Computed values

- Nd2MgCu2 (space group P4/mbm): r2SCAN average Bader volume per Nd atom 23.1 Å^3, average Bader volume per Mg atom 15.8 Å^3, average Bader volume per Cu atom 27.1 Å^3